{"formula": "alpha-GaN", "case": "nearest-neighbor v(Ga)–Al(Ga) pair, charge -1, spin 1, about C1 symmetry, nucleus: Ga with 4 N at 1.93 to 1.98 Å, 1.93 Å from the atom with the most spin", "xc": "DD-PBE0 on HSE06 geometries", "remark": "the isotropic part lacks core polarization", "⁶⁹Ga isotropic hyperfine coupling [MHz]": -45.1, "anisotropic part (A∥ − a_iso)/2 of the ⁶⁹Ga hyperfine interaction [MHz]": 0.36}
{"formula": "monoclinic Ga2O3", "case": "nearest-neighbor v(Ga)–N(O) pair, charge -1, spin 1/2, on the Ga site with 4 O at a mean 1.84 Å and the O site with 3 Ga at a mean 1.87 Å, about C1 symmetry, nucleus: Ga with 5 O at 1.89 to 2.05 Å, 3.69 Å from the atom with the most spin", "xc": "PBEsol on HSE06 geometries", "remark": "this charge is never the stable one; the isotropic part lacks core polarization", "⁶⁹Ga isotropic hyperfine coupling [MHz]": 31.7, "anisotropic part (A∥ − a_iso)/2 of the ⁶⁹Ga hyperfine interaction [MHz]": 2.64}